[r2SCAN on HSE06 geometries] monoclinic HfO₂, (C_O + S_O) complex, charge +1, spin 1/2, on the O site with 3 Hf at a mean 2.08 Å and the O site with 3 Hf at a mean 2.08 Å, about C1 symmetry, nucleus: O with 3 Hf at 2.04 to 2.14 Å, 2.77 Å from the atom with the most spin: quadrupole coupling eQVzz/h of ¹⁷O = 0.66 MHz, net spin on the atom (in its Voronoi cell) = 0.023 electrons
[r2SCAN on HSE06 geometries] θ-Al2O3 [C2/m], N on O's site next to interstitial H, charge +1, spin 1/2, on the O site with 3 Al at a mean 1.79 Å, about C1 symmetry, nucleus: O with 3 Al at 1.75 to 1.87 Å, 2.9 Å from the atom with the most spin (remark: this charge is never the stable one): quadrupole coupling eQVzz/h of ¹⁷O = 3.51 MHz, net spin on the atom (in its Voronoi cell) = 0.024 electrons